Calculations on an O atom (bonded to 1 In and 3 Zn; 3.31 Å from the defect) at interstitial H (charge -1; as H on metal; nearest metals Ga at 1.6 Å, In at 2.3 Å, Zn at 2.7 Å, Ga at 3.0 Å and Ga at 3.0 Å) in low-density a-InGaZnO4 (ρ = 4.75 g/cm³) with LAK on r2SCAN geometries (remark: such values missed their lab check; a learned potential made the glass; usually not the lowest form at this charge; includes a lasting rearrangement of the glass) yield a NQCC C_Q for ¹⁷O of 2.85 MHz.